Computed values

At the r2SCAN level, In (indium) (I4/mmm) (bct structure, (011) plane sheared toward [100], with the other stresses relaxed) (remark: in r2SCAN the structure is unstable, or nearly so, even before it's strained) shows a shortest interatomic distance d(In–In) at the highest stress for pairs that were neighbours before straining of 3.19 Å and a maximum In-In distance at maximum stress among pairs that are neighbors at zero strain of 3.57 Å.